First-principles data

La2Pt2O5 in No. 84 by r²SCAN -> frequency of the highest polar LO mode 611 cm^-1
SrCaAl4O8 in No. 44 by r²SCAN -> frequency of the highest polar LO mode 975 cm^-1
CdGaON in No. 29 by r²SCAN -> frequency of the highest polar LO mode 704 cm^-1
Rb2S2 (dirubidium disulfide) in No. 71 by r²SCAN and r²SCAN+rVV10 -> frequency of the highest polar LO mode 184 cm^-1
Ca4BiSbO in I4mm by r²SCAN and r²SCAN+rVV10 -> frequency of the highest polar LO mode 385 cm^-1
Bi2B8O15 in P21 by r²SCAN -> frequency of the highest polar LO mode 1558 cm^-1
SrAg2O4 in No. 88 by r²SCAN -> frequency of the highest polar LO mode 646 cm^-1
Ga4NbO8 in C2/m by r²SCAN and PBEsol+U -> frequency of the highest polar LO mode 804 cm^-1
zircon-type scandium orthoarsenate by r²SCAN -> frequency of the highest polar LO mode 951 cm^-1
Hf2ON2 in No. 1 by r²SCAN -> frequency of the highest polar LO mode 797 cm^-1
Mg2Nb2O7 in No. 2 by r²SCAN -> frequency of the highest polar LO mode 942 cm^-1
Sr3In(BO3)3 in No. 148 by r²SCAN -> frequency of the highest polar LO mode 1356 cm^-1